With HSE, we obtain for YCrNpO6 in #163 a theoretical E_g^dir of 3.06 eV.
Calculations on Mg2AgAu4Al in #166 with r²SCAN yield a ⟨q_Bader⟩(Mg) of 1.64 e, a ⟨q_Bader⟩(Ag) of -0.01 e, a ⟨q_Bader⟩(Au) of -1.27 e and a ⟨q_Bader⟩(Al) of 1.82 e.
With r2SCAN+rVV10 shifted to the HSE06 gap, we obtain for ordered SrI0.5Cl1.5 in #38 a direct absorption onset at α = 1 μm⁻¹ of 5.49 eV, a theoretical absorption threshold measured from the band-gap energy of 0.18 eV, a direct absorption onset at α = 10 μm⁻¹ of 6.05 eV, an α at 589 nm (direct transitions only) of 0.00 per μm and a maximum theoretical PV efficiency for a 0.5-micrometer-thick absorber (direct absorption only) of 0.0 %.
Calculations on ZrTi2Ni9 in #166 with r²SCAN yield a single-crystal elastic constant C11 of 342 GPa, a single-crystal elastic constant C12 of 140 GPa, a single-crystal elastic constant C13 of 124 GPa, a single-crystal elastic constant C33 of 375 GPa, a single-crystal elastic constant C44 of 79.0 GPa and a single-crystal elastic constant C14 of -5.5 GPa.
Calculations on YMg2ZrAu4 in #123 with r²SCAN yield an ε_2^inter(3 eV) of 9.7 and an ε_2^inter(5 eV) of 6.8.
With r2SCAN+rVV10, we obtain for Ra2Te3 in #2 a ΔH_f of -1.55 eV atom⁻¹.
With r²SCAN, we obtain for YNbCo2Sb2 in #31 an E_hull of 69 meV atom⁻¹, a cohesive energy E_c of 4.76 eV atom⁻¹, a mass per unit volume of 7.89 g/cm^3 and a SOC-corrected formation energy of -0.575 eV atom⁻¹.
With r2SCAN+rVV10, we obtain for LiBaP in #187 an electron density-of-states effective mass of 0.35 m_0, an effective DOS N_c (T = 300 K) of 5.2e+18 per cm³, an energy of the next conduction band above the lowest one of 1.90 eV, a hole eff. mass of 0.32 m_0, a density-of-states mass m_d* for holes of 0.59 m_0 and an effective valence band density of states (300 K) of 1.1e+19 per cm³.